DFT results

Calculations on rhombohedral Fe<sub>3</sub>AsO<sub>7</sub> (R3m) with CHGNet 0.3.0 (machine-learned potential) yield a single-crystal elastic constant C44 of 35.31 GPa, a ν<sub>VRH</sub> of 0.352, a v<sub>L</sub> (polycrystal) of 5.552 km s⁻¹, a polycrystalline shear wave velocity of 2.652 km s⁻¹ and a Debye temperature derived from elastic moduli of 380.0 K.
With PBE, we obtain for tetragonal Mg<sub>2</sub>Ca<sub>3</sub> (P4/mbm) (remark: without LO-TO splitting) a highest Γ-point phonon frequency of 213 cm⁻¹.